Calculated properties

When CaTiO(PO4) (C2/c) is calculated with r2SCAN+U, the C44 is 40.3 GPa, the C55 is 69.1 GPa, the C66 is 27.0 GPa, the C15 is 26.3 GPa, the C25 is -0.2 GPa and the C35 is -22.2 GPa.
When SrCrCoP2 (I-4m2) is calculated with r²SCAN, the C11 is 154 GPa, the C12 is 16.6 GPa, the C13 is 48.3 GPa, the C33 is 87.4 GPa, the C44 is 38.7 GPa and the C66 is 69.7 GPa.
When SrSnTeSe (Pmm2) is calculated with r2SCAN+rVV10, the C44 is 7.7 GPa, the C55 is 34.1 GPa and the C66 is 11.4 GPa.
We ran r²SCAN on Mg8Rh2Ir (C2/m) and found that its C44 is 39.8 GPa, its C55 is 16.8 GPa, its C66 is 50.9 GPa, its C15 is -13.7 GPa, its C25 is 14.2 GPa and its C35 is 0.8 GPa.
We ran r²SCAN on Ag5Cl5F2 (C2/m) and found that its C44 is 6.7 GPa, its C55 is 6.9 GPa, its C66 is 14.4 GPa, its C15 is 10.3 GPa, its C25 is 10.1 GPa and its C35 is 6.0 GPa.
We ran r²SCAN on Hf2NbIn (P4/mmm) and found that its C11 is 154 GPa, its C12 is 111 GPa, its C13 is 91.4 GPa, its C33 is 145 GPa, its C44 is 80.2 GPa and its C66 is 68.0 GPa.
We ran r2SCAN+rVV10 on Sb2F7 (P21/m) and found that its C44 is 16.8 GPa, its C55 is 8.0 GPa, its C66 is 8.5 GPa, its C15 is 0.2 GPa, its C25 is 1.3 GPa and its C35 is 1.1 GPa.
When AgCd2InSe4 (I-42m) is calculated with r2SCAN+rVV10, the C11 is 64.4 GPa, the C12 is 49.3 GPa, the C13 is 48.9 GPa, the C33 is 62.9 GPa, the C44 is 19.6 GPa and the C66 is 20.4 GPa.
We ran r²SCAN on Ag7Au (Fm-3m) and found that its C11 is 129 GPa, its C12 is 98.8 GPa and its C44 is 45.0 GPa.
When MnCoB3 (Cmcm) is calculated with r²SCAN, the C11 is 348 GPa, the C12 is 145 GPa, the C13 is 140 GPa, the C22 is 566 GPa, the C23 is 133 GPa and the C33 is 514 GPa.
We ran r2SCAN+rVV10 on CuN4O10 (P21/m) and found that its C44 is 11.2 GPa, its C55 is 11.5 GPa, its C66 is 18.0 GPa, its C15 is -1.6 GPa, its C25 is -3.6 GPa and its C35 is -0.8 GPa.
We ran r²SCAN on Ta4GaAlC2 (P-6m2) and found that its C11 is 355 GPa, its C12 is 127 GPa, its C13 is 146 GPa, its C33 is 343 GPa and its C44 is 159 GPa.
When Ca2MgGa3 (Cm) is calculated with r²SCAN, the C46 is 10.2 GPa.
When CrRu5Ga4 (P4/mmm) is calculated with r²SCAN, the C11 is 344 GPa, the C12 is 170 GPa, the C13 is 169 GPa, the C33 is 342 GPa, the C44 is 131 GPa and the C66 is 133 GPa.
When Sr3V2H2O5 (Immm) is calculated with r²SCAN, the C11 is 200 GPa, the C12 is 50.0 GPa, the C13 is 56.2 GPa, the C22 is 289 GPa, the C23 is 86.4 GPa and the C33 is 266 GPa.
We ran r²SCAN on KRhF6 (R-3) and found that its C15 is -0.3 GPa.
When ZnAlGe2As4 (Fmm2) is calculated with r²SCAN, the C44 is 47.7 GPa, the C55 is 42.1 GPa and the C66 is 31.4 GPa.
When Ag2TaF8 (C2/m) is calculated with r2SCAN+rVV10, the C46 is 1.6 GPa.
When ordered MgGa4.5Al0.5 (P4/mmm) is calculated with r²SCAN, the C11 is 74.7 GPa, the C12 is 54.2 GPa, the C13 is 50.6 GPa, the C33 is 80.2 GPa, the C44 is 13.3 GPa and the C66 is 14.5 GPa.
When C15H15NO2 (P-1) is calculated with r2SCAN+rVV10, the C24 is 2.4 GPa, the C25 is 0.9 GPa, the C26 is 3.1 GPa, the C34 is 4.8 GPa, the C35 is 6.3 GPa and the C36 is 4.8 GPa.
We ran r2SCAN+U on Na10Co4O9 (P-1) and found that its C44 is 24.0 GPa, its C55 is 26.3 GPa, its C66 is 23.1 GPa, its C14 is -1.6 GPa, its C15 is -3.3 GPa and its C16 is 2.5 GPa.
We ran r2SCAN+rVV10 on RhAsS4 (C2/m) and found that its C11 is 35.2 GPa, its C12 is 14.5 GPa, its C13 is 18.9 GPa, its C22 is 171 GPa, its C23 is 48.3 GPa and its C33 is 200 GPa.
We ran r2SCAN+rVV10 on C15H8ClFO2 (P-1) and found that its C45 is 0.9 GPa, its C46 is 0.2 GPa and its C56 is -2.6 GPa.
We ran r²SCAN on Mg3In7 (C2/m) and found that its C44 is 10.7 GPa, its C55 is 11.1 GPa, its C66 is 10.6 GPa, its C15 is -0.4 GPa, its C25 is -1.3 GPa and its C35 is 2.6 GPa.